{"compound": "Al3Sc", "space_group": "Pm-3m", "system": "randomly distributed Si_Al substitutional defects, Al-site fraction 8%, overall site fraction 5.8/100", "method": "r²SCAN on PBEsol geometries", "electronic density of states at the Fermi energy, N(E_F) [states/(eV atom)]": 0.32}
{"compound": "NiSi", "space_group": "Pnma", "system": "randomly distributed Ir_Ni substitutional defects, Ni-site fraction 24%, overall site fraction 12.0/100", "method": "LDA on PBEsol geometries", "electronic density of states at the Fermi energy, N(E_F) [states/(eV atom)]": 0.26}
{"compound": "RuAl", "space_group": "Pm-3m", "system": "free-standing 0.44 nm diameter [111] nanowire, 6 atoms per repeat, as Al3Ru3", "method": "RPBE on rescaled r²SCAN geometries", "electronic density of states at the Fermi energy, N(E_F) [states/(eV atom)]": 0.836}
{"compound": "Ir", "space_group": "Fm-3m", "system": "suspended 2.15 nm diameter [110]-oriented nanowire, 69 atoms per unit cell", "method": "RPBE on rescaled r²SCAN geometries", "electronic density of states at the Fermi energy, N(E_F) [states/(eV atom)]": 1.30}
{"compound": "Re", "space_group": "P63/mmc", "system": "free-standing 0.42 nm thick (10-11) film, 4 atomic layers, both faces Re-terminated and cut 0.35 Å above the next layer", "method": "RPBE on rescaled r²SCAN geometries", "electronic density of states at the Fermi energy, N(E_F) [states/(eV atom)]": 1.25}
{"compound": "TiSi2", "space_group": "Fddd", "system": "randomly placed Zr atoms on Ti sites, 11.9 per 100 lattice sites, or 36% of the Ti sites", "method": "r²SCAN on PBEsol geometries", "electronic density of states at the Fermi energy, N(E_F) [states/(eV atom)]": 0.34}
{"compound": "Mo3Si", "space_group": "Pm-3n", "system": "suspended 0.78 nm diameter [100]-oriented nanowire, 16-atom Mo12Si4 repeat unit", "method": "RPBE on rescaled r²SCAN geometries", "electronic density of states at the Fermi energy, N(E_F) [states/(eV atom)]": 0.980}
{"compound": "RhSi", "space_group": "Pnma", "system": "free-standing 0.84 nm diameter [001] nanowire, 26 atoms per repeat, as Rh13Si13", "method": "RPBE on rescaled r²SCAN geometries", "remark": "partly reconstructed from the ideal cut", "electronic density of states at the Fermi energy, N(E_F) [states/(eV atom)]": 0.842}